Task: estimate the r2SCAN meta-GGA result for MoTaRbO6 (Cc).
Answer: formation enthalpy -2.6 eV per atom

Task: estimate the r2SCAN+rVV10 result for FeTlS2 (C2/m).
Answer: formation enthalpy -0.6 eV per atom